First-principles data

Formula & Space group & Functional & Volume [Å³ per atom] \\
\hline
Mg5HgS6 & P3m1 & DFT-PBEsol & 23.0 \\